DFT results

La2Ti4Co3Ir (Amm2, no. 38) was studied in PET-OMat-S (machine-learned potential), where its bulk modulus equals 98 GPa.
Ba4N2BrI (R-3m, no. 166) was studied in PBEsol, where its bulk modulus equals 42 GPa.
Sn4SiGe5 (Imm2, no. 44) was studied in SevenNet-l3i5 (machine-learned potential), where its bulk modulus equals 58 GPa.
Within Stillinger-Weber (force field), Hg4ZnSe2Te3 (Imm2, no. 44) is found to have a bulk modulus of 48 GPa.
Within PET-OMAD-S (machine-learned potential), ScAuZnIn (F-43m, no. 216) is found to have a bulk modulus of 93 GPa.
Within PBEsol, NiAu4Cd (P4/mmm, no. 123) is found to have a bulk modulus of 157 GPa.
In4Al2NP5 (Pm, no. 6) was studied in MACE-MPA-0 (machine-learned potential), where its bulk modulus equals 83 GPa.
Ta2NiSi2 (Immm, no. 71) was studied in PBEsol, where its bulk modulus equals 231 GPa.
Ca3InN (Pm-3m) was studied in PBEsol, where its bulk modulus equals 53 GPa.
Within HSE06, Ni4AgIn (Cmmm, no. 65) is found to have a bulk modulus of 154 GPa.
PdPt3Ag (C2/c) was studied in PBEsol, where its bulk modulus equals 232 GPa.
Ni3PdCd8 (Pm-3m, no. 221) was studied in PBEsol, where its bulk modulus equals 85 GPa.
Within PET-MAD-S 1.6 (machine-learned potential), LiAgP2 (C2/m, no. 12) is found to have a bulk modulus of 38 GPa.
Within PBEsol, Cd4HgSTe4 (R3m, no. 160) is found to have a bulk modulus of 44 GPa.
Within MACE-MPA-0 (machine-learned potential), SrRhGa (P4/nmm) is found to have a bulk modulus of 30 GPa.
NiCuAl2 (Fm-3m, no. 225) was studied in HSE12s, where its bulk modulus equals 147 GPa.
Ti2Si2TeSe (P4mm, no. 99) was studied in r2SCAN (remark: doubtful: it relaxed to a cell whose proportions differ from the given one's by over 8%), where its bulk modulus equals 50 GPa.
Within PET-OMat-S (machine-learned potential), TaRhNi (P63/mmc) is found to have a bulk modulus of 241 GPa.
copper(I) hexafluorophosphate (Fm-3m, no. 225) was studied in optB88-vdW, where its bulk modulus equals 43 GPa.
Within PET-MAD-S 1.6+D3(BJ) (machine-learned potential), Ag2SnGeBr6 (R3, no. 146) is found to have a bulk modulus of 15 GPa.
Zr2InN (R-3m, no. 166) was studied in r2SCAN, where its bulk modulus equals 140 GPa.
Au3Zn (P-6m2, no. 187) was studied in MACE-MPA-0 (machine-learned potential), where its bulk modulus equals 117 GPa.
Within HSE12s, In2B2P3As (P-4m2, no. 115) is found to have a bulk modulus of 102 GPa.
CaCdMgSi2 (I-4m2, no. 119) was studied in PET-MAD-S 1.6 (machine-learned potential), where its bulk modulus equals 59 GPa.